Computed values

formula	system	theory	remark	result
Si(001) under nitrided SiO2	Si dangling bond (backed by three Si, a centre of the Pb family) near the interface, 1.0 Å into the Si from interface 1, total charge 0, reaction: Si• + H2 → Si-H + H	RPBE	one path at one site in one model; the released atom ends up bonded, not free; the same calculation in HSE06 missed its lab check	energy barrier from the initial state to the transition state 0.25 eV; reverse barrier 0.20 eV; ΔE_rxn 0.05 eV
orthorhombic Hf0.5Zr0.5O2 between W(001) electrodes with 6.0 more O per nm²	O atom (bonded to 1 Al at 1.80 Å, 1 W at 2.01 Å and 1 Zr at 2.20 Å; bonded to the added Al; 1.9 Å into the orthorhombic Hf0.5Zr0.5O2 from the electrode's outer plane that the polarization points towards) at Al on Zr's site (3.1 Å into the orthorhombic Hf0.5Zr0.5O2 from the electrode's outer plane that the polarization points towards) in a stack	PBEsol ΔSCF on r²SCAN geometries	atoms' shifts narrowly missed their lab check; one small model of the interface; the stack has a lower, rebuilt form; the oxide's binding energies are probably too high	oxygen 1s photoelectron binding energy Eb below the Fermi level, calibrated to one experimental reference line 530.39 eV
the reaction SiI* + H* → HI* + Si* on Co/Si-terminated CoSi(100)	-	r²SCAN+rVV10//rev-vdW-DF2	the same calculation in rev-vdW-DF2 missed its lab check; the saddle is mainly another motion than the bond's breaking; the slab's lower magnetic state isn't used; the top lies below the separated reactants or products	Ea relative to separately adsorbed reactants 1.20 eV
amorphous InGaZnO4 with a low mass density of 5.53 g cm⁻³	Zn atom (bonded to 4 O at 1.93 to 2.07 Å) (the higher in coupling of 2 such), pristine, quenched model 7	r²SCAN with semicore states	such values missed their lab check; a learned potential made the glass	⁶⁷Zn NQCC (C_Q) 21.2 MHz